We ran RPBE on P-site Ge in Na3As-type sodium phosphide (1 in every 6 substituted) and found that its ΔE_sub is 1.63 eV. When As-site Se (site 2 of 7) in monoclinic In6Ga2PAs7 (space group Pm, no. 6) (1 in every 14 substituted) is calculated with LDA (remark: doubtful: it includes the strain energy of another functional's geometry), the ΔE_sub is -0.09 eV. When Se-site Br (site 1 of 2) in monoclinic Ge2SSe3 (space group C2, no. 5) (biaxial ε_∥ = +2% on (100) ≡ {001}_tet, doping level 1/18) is calculated with PBEsol (remark: doubtful: it includes the strain energy of another functional's geometry), the ΔE_sub is 0.43 eV. We ran r2SCAN on Hf-site Sc (site 1 of 2) in orthorhombic Hf3ZrO8 (space group Amm2, no. 38) (1 in every 6 substituted) (remark: doubtful) and found that its ΔE_sub is 3.04 eV. When Ca-site Cd in trigonal calcium digermanide (space group P-3m1, no. 164) (1 in every 9 substituted) is calculated with PBEsol (remark: doubtful: it includes the strain energy of another functional's geometry), the ΔE_sub is 2.07 eV. When Sn-site Sb in tetragonal Si2GeSn (space group P-4m2, no. 115) ((001)-oriented, in-plane biaxial strain of +0.75%, 1 of 8 sites doped) is calculated with LDA (remark: doubtful: it includes the strain energy of another functional's geometry), the ΔE_sub is 0.54 eV. When N-site O (next to 6 Nb) in trigonal Nb2WCN2 (space group P3m1, no. 156) (1 in every 8 substituted) is calculated with PBE (remark: doubtful: it includes the strain energy of another functional's geometry), the ΔE_sub is -1.32 eV. When Pt-site Au in orthorhombic Ir3Pt (space group Cmmm, no. 65) (1 in every 8 substituted) is calculated with vdW-DF-cx (remark: doubtful: it includes the strain energy of another functional's geometry), the ΔE_sub is 1.12 eV. When Ba-site Sr (13-fold site) in orthorhombic Ba3Sc2S6 (space group Fmmm, no. 69) (1 in every 9 substituted) is calculated with PBE (remark: doubtful: it includes the strain energy of another functional's geometry), the ΔE_sub is 0.39 eV. When O substituting for N (next to 2 Ge and 2 Hf) in Hf3Ge3N8 (space group Imm2) (1 in 16) is calculated with r²SCAN+D3(BJ), the ΔE_sub is -2.27 eV. When Hg-site Tl in tetragonal MnHg2S3 (space group I-4m2, no. 119) (1 in every 8 substituted) is calculated with SevenNet-0 (machine-learned potential), the ΔE_sub is -0.12 eV. When Sb substituting for Ge (next to 4 Ge) in Ge3Si (space group R3m) (1 in 48) is calculated with LDA (remark: doubtful: it includes the strain energy of another functional's geometry), the ΔE_sub is 0.76 eV.